Ca-alloyed SrTiO$_{3}$ perovskite with 4 Ca on the Sr sublattice per 8 formula units, one quasi-random cell, (001) film clamped to the lattice of LaNiO3, space group Pm, pseudocubic axes a ≤ b by r2SCAN+rVV10 (remark: not checked against measurements; the perovskite cell's tilts and polarity may come from its cation order; for one orientation of the dopants) -> mean octahedron–anion–octahedron bond angle 160.9 deg
gaseous BF3 by PBE0-D3(BJ) -> bond length d(B–F) 1.31 Å